trigonal MgZn2O3 [P-3m1], at a pressure of 6 GPa
functional: rigid-ion Morse (force field)
V/N: 9 Å3/atom

rhombohedral BaTiO3, +3% biaxial strain parallel to (0001)
functional: DFT (LDA)
⟨ε∞⟩: 5.264
mean long-wavelength refractive index: 2.294
optical anisotropy Δn (ne − no): -0.204
observed: unstrained BaTiO3 (P4mm): electronic permittivity 5.4, refractive index 2.365 (at 546 nm), size of the birefringence 0.07 (single crystal)

β-MgPd3 [Pm-3m]
functional: DFT-PBEsol
νH: 0.357
polycrystalline longitudinal elastic wave velocity vl: 4.752 km s⁻¹
polycrystalline shear wave velocity: 2.241 km s⁻¹
elastic-constant Debye temperature TD: 305.2 K

tetragonal K2PdCl4 [P4/mmm], +3.6% biaxial strain parallel to (100)
functional: DFT (r2SCAN)
length of lattice vector c: 4.224 Å
D_calc: 2.516 g cm⁻³
mean nearest-neighbour (NN) spacing: 2.599 Å
shortest K nearest-neighbour distance: 3.267 Å
largest K–ligand distance in the first coordination shell: 3.331 Å
lattice strain Δd/d0 of the (100) planes: -1.279 %
observed: unstrained K2PdCl4 (H1_5 type, P4/mmm): a = 7.05, c = 4.11 Å; unstrained K2PdCl4 (P4/mmm): density 2.67 g/cm³ (298 K)

Sb4Se3Te3, sheet
functional: DFT-PBE
IP: 5.1 eV

tetragonal SiO2 [I-4m2], +1.5% biaxial strain parallel to (100)
functional: WC
average electron effective mass: 0.86 m_e
observed: SiO2 (amorphous): electron mass 0.5 m_e (film, tunnelling effective mass, thermally grown thin oxide, Fowler-Nordheim tunnelling)

AgAs [P63/mmc]
functional: SCAN
density of states within about 0.2 eV of the Fermi energy: 0.416 states/eV per atom
Fermi velocity averaged over the Fermi surface: 7.498 10⁵ m/s

tetragonal PbSnCdSe3 [I4mm], at a pressure of 8 GPa
functional: DFT-PBEsol
V/N: 23 Å3/atom

PbMgS2 [I4/mcm]
functional: DFT-PBE
lowest zone-center optical phonon frequency (negative if imaginary): -55.00 cm⁻¹

orthorhombic Hf2ZrTaN4 [Cmmm]
functional: DFT-PBEsol
D_calc: 12.67 g cm⁻³
mean nearest-neighbour (NN) spacing: 2.221 Å
length of lattice vector a: 6.341 Å
unit-cell parameter b: 8.959 Å
length of lattice vector c: 3.163 Å
mean Ta-site bond distance (CN = 6): 2.203 Å

tetragonal K3Ag2MnF9 [P4/mmm]
functional: PBE+U
magnetization M: 0.3 μB/atom

TaNbC2 [Ama2]
functional: DFT-PBE
D_calc: 10.66 g cm⁻³
mean nearest-neighbour (NN) spacing: 2.270 Å
length of lattice vector a: 5.747 Å
unit-cell parameter b: 6.106 Å
length of lattice vector c: 10.57 Å

α-Cr
functional: DFT-PBEsol
density of states within about 0.2 eV of the Fermi energy: 0.688 states/eV per atom
Fermi velocity averaged over the Fermi surface: 5.417 10⁵ m/s
Drude ħω_p (rms average over x, y and z): 7.362 eV
directionally averaged resistivity–mean free path product: 5.697 10⁻¹⁶ Ω m²

Zr3NbMo2N6 [Cm], -1% biaxial strain in the (010) plane
functional: DFT (r2SCAN)
length of lattice vector a: 15.39 Å
unit-cell parameter b: 3.125 Å
length of lattice vector c: 5.656 Å
D_calc: 7.846 g cm⁻³
mean nearest-neighbour (NN) spacing: 2.190 Å
shortest Mo nearest-neighbour distance: 2.194 Å

monoclinic HfNb3O8 [Cm]
functional: DFT-PBEsol
D_calc: 6.095 g cm⁻³
mean nearest-neighbour (NN) spacing: 1.964 Å
length of lattice vector a: 12.10 Å
unit-cell parameter b: 4.078 Å
length of lattice vector c: 6.703 Å
∠(a, c) of the conventional cell: 105.3 °

trigonal Sc2InN3 [P-3m1]
functional: DFT-PBEsol
hole conductivity effective mass (directional harmonic mean): 0.394 m_e

hexagonal Hf3Co3GeSi2 [P-6]
functional: DFT (LDA)
V/N: 14 Å3/atom

CuAgAl2Se4 [I-4], -2% biaxial strain in the (001) plane
functional: DFT (r2SCAN)
calculated electronic band gap: 1.5 eV

orthorhombic SnSe [Cmcm], uniaxially strained by -0.5% along [100]
functional: rVV10
remark: without LO-TO splitting
top zone-centre optical mode: 154 cm⁻¹

orthorhombic MoFe2B4 [Immm]
functional: MACE-MPA-0 (machine-learned potential)
formation energy per atom: -0.4 eV atom⁻¹

Y2Ti2O3S3 [P-4m2], at 7.5 GPa
functional: DFT (LDA)
density of states within about 0.2 eV of the Fermi energy: 0.615 states/eV per atom
maximum local spin moment: 0.000 Bohr magnetons

orthorhombic MgSiAs2O8 [Amm2], uniaxially strained by +2% along [010], zero transverse strain
functional: HSE06@PBE
calculated Eg (direct): 4.108 eV

tetragonal Cd3STe2 [I4/mmm]
functional: DFT-PBE
formation energy per atom: -0.3 eV atom⁻¹

rhombohedral ordered MgS0.8Se0.2 [R3m]
functional: PET-MAD-S 1.6 (machine-learned potential)
formation energy per atom: -1.6 eV atom⁻¹